Calculated properties

* trigonal Ba3Mn4O12Sr (space group #164): rSCAN (remark: not the ground state) largest atomic spin magnetic moment 2.711 μ_B
* hexagonal Au9Eu4Hg13 (space group #187): PBE+U largest atomic spin magnetic moment 6.740 μ_B
* rhombohedral Fe2O6PbZr (space group #146): DFT-PBE largest atomic spin magnetic moment 3.913 μ_B
* rhombohedral BiFeLaO6Sc (space group #146), under biaxial strain of +2.4% in the (0001) plane, other dimensions fixed: DFT-PBE largest atomic spin magnetic moment 4.119 μ_B
* Cr3Mn3Ag4O12 (space group F222): PBE+U largest atomic spin magnetic moment 4.400 μ_B
* orthorhombic CoCrO4Zn (space group #74): PBE+U largest atomic spin magnetic moment 2.920 μ_B
* cubic Co5HgO8 (space group #216): PBE+U largest atomic spin magnetic moment 2.680 μ_B
* monoclinic Cr2LiNa3O6 (space group #12): PBE+U largest atomic spin magnetic moment 2.150 μ_B
* trigonal CeLaO3 (space group #156), biaxially strained by +1.6% in the (0001) plane: DFT-PBEsol largest atomic spin magnetic moment 0.845 μ_B, ΔE vs. the undeformed cell 5.105 meV atom⁻¹, average in-plane stress (tensile positive) 3.424 GPa
* orthorhombic CuIr5Mn2Si2 (space group #55): DFT-PBE largest atomic spin magnetic moment 3.710 μ_B
* orthorhombic Al2Cr2O9Y2 (space group #55): DFT-r2SCAN largest atomic spin magnetic moment 2.820 μ_B
* tetragonal HfO4V (space group #115): DFT-HSE06 largest atomic spin magnetic moment 1.022 μ_B